DFT results

[1-100](22-41) symmetric tilt GB (tilt axis, then GB plane) in hcp Zr by r²SCAN (remark: may depend on the cell's size) -> shortest Zr-Zr contact 2.68 angstrom